First-principles data

Na2Sn3GeTe6 in C2/m, #12; DFT-r2SCAN; average distance from the Na site to its 6 nearest neighbors 3.158 Å